CsHF [C2/m], uniaxial [100] strain of -0.75% by LDA (remark: doubtful: it relaxed to a cell whose proportions differ from the given one's by over 8%) -> strain energy per atom 0.203 meV/atom, σ_uniaxial (tensile > 0) -0.450 GPa
MgMoN2 [P63/mmc], +4.5% shear strain between [0001] and [11-20] by SevenNet-0 (machine-learned potential) -> strain energy per atom 5.815 meV/atom, shear stress τ 4.250 GPa
stannite Cu2HgGeS4, -0.5% equibiaxial strain in (110) by PBEsol -> strain energy per atom 0.419 meV/atom, mean in-plane normal stress in the tension-positive convention -0.692 GPa
CdZn2S2Se [C222], +0.5% equibiaxial strain in (001) by Stillinger-Weber (force field) (remark: doubtful: it relaxed to a cell whose proportions differ from the given one's by over 8%) -> strain energy per atom 0.419 meV/atom, mean in-plane normal stress in the tension-positive convention 0.630 GPa